[EAM (force field)] TaW6 (C2/m): V/N = 16.1 Å^3/atom